HgIF (R3m, no. 160) was studied in r2SCAN+rVV10, where its net moment equals 0.0 μB per atom.
GdNi3B2 (P6/mmm, no. 191) was studied in r²SCAN, where its net moment equals 1.3 μB per atom.